r2SCAN meta-GGA run on Mg3ScAlN4 (P63mc) finished: volume = 12.3 Å^3/atom
r2SCAN meta-GGA run on Mn₁₁Pd₂₁ (P4/mmm, No. 123) finished: volume = 14.8 Å^3/atom
r2SCAN meta-GGA run on Cd4MnFe4Al6S20 (R-3m) finished: volume = 19.4 Å^3/atom
r2SCAN meta-GGA run on CaCoCrWSe₆ (P1, No. 1) finished: volume = 22.8 Å^3/atom